1. Bi1 Br1 O2 Sr1 (P2$_{1}$/m, No. 11): HISS calculated largest energy gap near the Fermi level 5.080 eV, calculated gap between the highest occupied and lowest unoccupied levels 5.080 eV